{"formula": "Mn6IrAu", "sg": "P-6m2", "xc": "MACE-MPA-0 (machine-learned potential)", "mean atomic volume [Å³ per atom]": 12.8}
{"formula": "HfSnO4", "sg": "Cmmm, no. 65", "case": "at 2.5 GPa", "xc": "PBEsol", "mean atomic volume [Å³ per atom]": 12.2}